When the reaction [C5H4N]* + RuCp2 → C5H5* + [C5H4N]Ru(C5H5)* (RuCp2 = bis(cyclopentadienyl)ruthenium) at a full inhibitor layer of pyridine (bound by pyridine → C5H4N* + ½ H2; 4.5 per nm²) on clean TiN(100) surface (1.78 nm² cell, gas at 10 Pa) is calculated with transition-state theory on r2SCAN+rVV10 (remark: not checked against measurements; from a constrained structure, not a true saddle; the final products' energy is unknown; with estimated vibrations), the log10 of the net rate per site in s⁻¹ at 150 °C, ignoring competing reactions is -66.0, the log10 of the net rate per site in s⁻¹ at 250 °C, ignoring competing reactions is -53.3 and the log10 of the net rate per site in s⁻¹ at 350 °C, ignoring competing reactions is -44.7.
We ran ωB97M-V//ωB97X-D3(BJ) on gaseous IrCl(PF3) (name: chloro(trifluorophosphine)iridium) (remark: the singlet is spin-contaminated, so the true gap may differ much) and found that its relative electronic energy of the singlet (triplet = 0) is 0.28 eV.
We ran RPBE + defect scattering theory on interstitial H in Mo3Al (Pm-3n) (remark: not checked against measurements) and found that its residual resistivity per atomic percent in the dilute limit is 1.34 μΩ cm per at.%.
We ran rev-vdW-DF2 on r2SCAN+rVV10 geometries on the reaction Si-H + H2S → Si-SH + H2 of one molecule with one Si-H bond in SiN:H (amorphous, H content 20 at.%, model Si44N62H26) (at one 1.48 Å bond picked as typical, with the attacked Si bonded to 2 H and 2 N, and the leaving H to 1 Si) (remark: the same calculation in r2SCAN+rVV10 missed its lab check on reaction energies; the glass is a bond-switching model) and found that its ΔEr (free gas + empty glass → reacted glass + free gaseous byproduct, < 0 if favorable) is 0.16 eV.